DFT results

Within r²SCAN+U, Fr9Mn2O2F9 [Cmcm] (remark: the magnetic order is undecided) is found to have a net magnetic moment of 0.00 μB per atom.
Within r2SCAN meta-GGA, RbICl2 [Pa-3] is found to have a density of 3.25 g/cm³, an energy above competing phases of -46 meV/atom and a cohesive energy of 2.42 eV/atom.
Within r²SCANh, chalcopyrite zinc silicon diarsenide is found to have a volume of 21.4 Å³ per atom.
Within r²SCAN+U, KNaFeSi4O10 [P-1] is found to have a density of 2.77 g/cm³ and an energy above competing phases of -20 meV/atom. When it is measured, the density is 2.74 g/cm³ (phenaxite, single crystal).
Within r²SCAN+rVV10, RbOsTaO6 [Imma] is found to have a largest atomic moment of 0.85 μB, a magnetisation of 0.17 T, a size of the spin polarisation at Fermi level of 100 % and a lead of parallel spins over the best other order of 6 meV per magnetic atom.
K3Ba3Bi2Sb [Imm2] was studied in r2SCAN meta-GGA, where its formation energy equals -0.92 eV per atom.
CrGeF7 [Imma] was studied in r²SCAN+U+rVV10, where its volume equals 12.7 Å³ per atom.
RhPdIn2 [Fm-3m] was studied in r2SCAN meta-GGA, where its formation energy equals -0.51 eV per atom.
Within r2SCAN meta-GGA, CsLiCoF4 [F-43m] is found to have a largest atomic moment of 2.47 μB, a magnetisation of 0.23 T and a lead of parallel spins over the best other order of 0.0 meV per magnetic atom.
Within r²SCAN+rVV10, silver tin diselenide [R-3m] is found to have a formation energy of -0.36 eV per atom. Experimentally, AgSnSe2 (cubic, Fm-3m) has a formation enthalpy of -124.9 kJ/mol (298 K, saturated solid solution based on AgSnSe2, extrapolated from 483-583 K, galvanic cell EMF).
Within DD-r²SCANH with spin-orbit coupling, BaCuSeF [P4/nmm] is found to have a computed band gap of 2.94 eV. Measurements on it find a band gap of 3.0 eV (P4/nmm, 298 K, bulk, undoped).
Within r²SCAN+U, lithium manganese arsenate [Cmcm] (element: Li) is found to have a computed band gap with all the Li removed of 1.21 eV.
Within r2SCAN meta-GGA, CsLiCdTe2 [I-4m2] is found to have a formation energy of -1.08 eV per atom.
LaCuTiO4 [Cmme] was studied in HSE06 hybrid DFT, where its computed least direct gap equals 2.08 eV.
Pd2BeSi [P21] was studied in r2SCAN meta-GGA, where its bulk modulus equals 179 GPa.
Ba2GeTcO6 [Cmmm] was studied in r²SCAN+rVV10, where its volume equals 12.5 Å³ per atom.
CsCaCl3 [R-3c] was studied in G₀W₀@r²SCAN, where its computed excess of the least direct gap over the band gap by G0W0, before the exciton equals 0.00 eV.
Within r2SCAN meta-GGA, MoO(OH) [Pmn21] is found to have a density of 5.99 g/cm³, an energy above competing phases of 99 meV/atom and a cohesive energy of 4.89 eV/atom.
Na7Bi2 [Pn-3m] was studied in GGA-PBE, where its volume equals 30.4 Å³ per atom.
Within r²SCAN+rVV10, CoMnMoO6 [P42nm] is found to have a volume of 10.0 Å³ per atom.
SrCuF4 [Cmc21] was studied in r2SCAN meta-GGA, where its net magnetic moment equals 0.00 μB per atom.
Re2BeSi3 [C222] was studied in r2SCAN meta-GGA, where its volume equals 12.3 Å³ per atom.
Within r²SCAN+U, Na2CrReO6 [P21/c] is found to have a net magnetic moment of 0.00 μB per atom.
Li4Ca3Si2N6 [P-1] was studied in GGA-PBEsol, where its formation energy equals -1.08 eV per atom.